Calculated properties

At the r2SCAN meta-GGA level, Sr3PdIn2 [Pnma, #62] shows an average net Bader charge per Sr atom of 1.30 e, an average net Bader charge per Pd atom of -1.35 e and an average net Bader charge per In atom of -1.27 e.

At the r2SCAN meta-GGA level, Sc3Ru2RhSn3 [P-62m, #189] shows an average net Bader charge per Sc atom of 1.54 e, an average net Bader charge per Ru atom of -1.48 e, an average net Bader charge per Rh atom of -1.21 e and an average net Bader charge per Sn atom of -0.16 e.

At the r2SCAN meta-GGA level, NaEuMo2O8 [I-4, #82] shows an average net Bader charge per Na atom of 0.90 e, an average net Bader charge per Eu atom of 2.22 e, an average net Bader charge per Mo atom of 2.76 e and an average net Bader charge per O atom of -1.08 e.

According to r2SCAN meta-GGA, IrZn6 [Fm-3m] has an average net Bader charge per Ir atom of -1.12 e and an average net Bader charge per Zn atom of 0.19 e.

According to r2SCAN meta-GGA, ScIr2Si2 [I4/mmm, #139] has an average net Bader charge per Sc atom of 1.68 e, an average net Bader charge per Ir atom of -1.75 e and an average net Bader charge per Si atom of 0.91 e.

According to r2SCAN meta-GGA, MgIn15Sn4 [P4/mmm] has an average net Bader charge per Mg atom of 1.41 e, an average net Bader charge per In atom of -0.05 e and an average net Bader charge per Sn atom of -0.15 e.

According to r2SCAN meta-GGA, Ag2P2O7 [C2/m, #12] has an average net Bader charge per Ag atom of 1.16 e, an average net Bader charge per P atom of 3.88 e and an average net Bader charge per O atom of -1.44 e.

At the r2SCAN meta-GGA level, Rb4SiO4 [C2/c, #15] shows an average net Bader charge per Rb atom of 0.83 e, an average net Bader charge per Si atom of 3.27 e and an average net Bader charge per O atom of -1.65 e.

According to r2SCAN+rVV10, C7H8O3S [P2_12_12_1, #19] has an average net Bader charge per C atom of 0.30 e, an average net Bader charge per H atom of 0.14 e, an average net Bader charge per O atom of -1.16 e and an average net Bader charge per S atom of 0.27 e.

According to r2SCAN+rVV10, Cs2CaSnCl6 [Fm-3m, #225] has an average net Bader charge per Cs atom of 0.89 e, an average net Bader charge per Ca atom of 1.57 e, an average net Bader charge per Sn atom of 1.37 e and an average net Bader charge per Cl atom of -0.79 e.

According to r2SCAN meta-GGA, SrCaMgAg [F-43m, #216] has an average net Bader charge per Sr atom of 1.20 e, an average net Bader charge per Ca atom of 1.25 e, an average net Bader charge per Mg atom of -0.79 e and an average net Bader charge per Ag atom of -1.65 e.

At the r2SCAN meta-GGA level, MgRhPdSb [F-43m, #216] shows an average net Bader charge per Mg atom of 1.62 e, an average net Bader charge per Rh atom of -1.01 e, an average net Bader charge per Pd atom of -0.77 e and an average net Bader charge per Sb atom of 0.15 e.

At the r2SCAN meta-GGA level, Cu2Zn5 [C2/c, #15] shows an average net Bader charge per Cu atom of -0.18 e and an average net Bader charge per Zn atom of 0.07 e.

According to r2SCAN meta-GGA, HfTe3O8 [Ia-3] has an average net Bader charge per Hf atom of 2.79 e, an average net Bader charge per Te atom of 2.44 e and an average net Bader charge per O atom of -1.26 e.

At the r2SCAN meta-GGA level, BaSrCuSi3 [Fmmm, #69] shows an average net Bader charge per Ba atom of 1.20 e, an average net Bader charge per Sr atom of 1.40 e, an average net Bader charge per Cu atom of -0.46 e and an average net Bader charge per Si atom of -0.71 e.

At the r2SCAN+rVV10 level, AtI [Cmcm, #63] shows an average net Bader charge per At atom of 0.16 e and an average net Bader charge per I atom of -0.16 e.

At the r2SCAN meta-GGA level, Cu2MnAlSe4 [I-42m, #121] shows an average net Bader charge per Cu atom of 0.48 e, an average net Bader charge per Mn atom of 1.13 e, an average net Bader charge per Al atom of 2.20 e and an average net Bader charge per Se atom of -1.07 e.

At the r2SCAN+rVV10 level, CuMnInSe3 [Cm, #8] shows an average net Bader charge per Cu atom of 0.42 e, an average net Bader charge per Mn atom of 1.10 e, an average net Bader charge per In atom of 1.11 e and an average net Bader charge per Se atom of -0.88 e.

At the r2SCAN meta-GGA level, Hf2V3Mo [R-3m, #166] shows an average net Bader charge per Hf atom of 1.06 e, an average net Bader charge per V atom of -0.16 e and an average net Bader charge per Mo atom of -1.64 e.

According to r2SCAN+rVV10, PtIrTe3 [R-3m, #166] has an average net Bader charge per Pt atom of -0.38 e, an average net Bader charge per Ir atom of -0.42 e and an average net Bader charge per Te atom of 0.27 e.

At the r2SCAN+rVV10 level, RbNa2I3 [Immm, #71] shows an average net Bader charge per Rb atom of 0.84 e, an average net Bader charge per Na atom of 0.86 e and an average net Bader charge per I atom of -0.86 e.

According to r2SCAN+U, YbCrF5 [C2/c] has an average net Bader charge per Yb atom of 2.03 e, an average net Bader charge per Cr atom of 1.89 e and an average net Bader charge per F atom of -0.78 e.

According to r2SCAN meta-GGA, Sm2Al3Ge4 [Cmce] has an average net Bader charge per Sm atom of 1.47 e, an average net Bader charge per Al atom of 1.43 e and an average net Bader charge per Ge atom of -1.81 e.

At the r2SCAN+U level, TlNiO3 [P21/c] shows an average net Bader charge per Tl atom of 1.65 e, an average net Bader charge per Ni atom of 1.46 e and an average net Bader charge per O atom of -1.04 e.

According to r2SCAN+rVV10, AuAsO4 [Cc, #9] has an average net Bader charge per Au atom of 1.29 e, an average net Bader charge per As atom of 2.74 e and an average net Bader charge per O atom of -1.01 e.

According to r2SCAN meta-GGA, Y2Ni3Ge2 [C2/m] has an average net Bader charge per Y atom of 1.60 e, an average net Bader charge per Ni atom of -0.56 e and an average net Bader charge per Ge atom of -0.77 e.

According to r2SCAN meta-GGA, MoRh5Pt2 [Pbam, #55] has an average net Bader charge per Mo atom of 1.16 e, an average net Bader charge per Rh atom of -0.04 e and an average net Bader charge per Pt atom of -0.48 e.

At the r2SCAN meta-GGA level, ordered Hf0.75Ti0.25Rh [P4/mmm, #123] shows an average net Bader charge per Hf atom of 1.59 e, an average net Bader charge per Ti atom of 1.47 e and an average net Bader charge per Rh atom of -1.56 e.

At the r2SCAN meta-GGA level, Y2WMoC3 [Cm, #8] shows an average net Bader charge per Y atom of 1.73 e, an average net Bader charge per W atom of 1.01 e, an average net Bader charge per Mo atom of 0.86 e and an average net Bader charge per C atom of -1.77 e.

According to r2SCAN meta-GGA, G-phase Hf6Co16Si7 has an average net Bader charge per Hf atom of 1.52 e, an average net Bader charge per Co atom of -0.53 e and an average net Bader charge per Si atom of -0.09 e.

At the r2SCAN meta-GGA level, IrSbSe [P2_1/c, #14] shows an average net Bader charge per Ir atom of -0.37 e, an average net Bader charge per Sb atom of 0.73 e and an average net Bader charge per Se atom of -0.36 e.

According to r2SCAN meta-GGA, Y5MgIn3 [P6_3/mcm, #193] has an average net Bader charge per Y atom of 1.34 e, an average net Bader charge per Mg atom of 0.14 e and an average net Bader charge per In atom of -2.27 e.